Computed values

Within DFT (r2SCAN), Sn$_{2}$SrBa$_{2}$Sb$_{4}$ (space group C2/m, monoclinic) is found to have a cell parameter a of 16.80 angstrom, a unit-cell parameter b of 5.326 angstrom, a c-axis length of 7.621 angstrom, a D$_{calc}$ of 5.540 g/cm^3, an average nearest-neighbor distance ⟨d$_{NN}$⟩ of 3.150 angstrom and a conventional unit-cell parameter β of 107.2 deg.